DFT results

formula & symmetry & method & result \\
\hline
CeTiO$_{3}$Cl & C2/m & r2SCAN+U & net magnetization 0.12 T \\
RbLiNbF$_{6}$ & P-31c & r2SCAN meta-GGA & net magnetization 0.077 T \\
Sr$_{6}$Ag$_{3}$Fe$_{5}$O$_{10}$Se$_{4}$ & C222 & r2SCAN meta-GGA & net magnetization 0.080 T; spin polarization of the density of states at the Fermi level -27 % \\
FeCo7Ir2 & P-1 & r2SCAN meta-GGA & net magnetization 1.72 T; spin polarization of the density of states at the Fermi level -57 % \\
Fr$_{2}$CoCrS$_{4}$ & Fddd & r2SCAN+rVV10 & net magnetization 0.049 T \\
Ba2PuO2(PO4)2 & C2/m & r2SCAN+U & net magnetization 0.10 T \\
BaSrLaWO$_{6}$ & P-1 & r2SCAN+U & net magnetization 0.075 T \\
NaTlPuBr$_{6}$ & P-31c & r2SCAN+rVV10 & net magnetization 0.15 T \\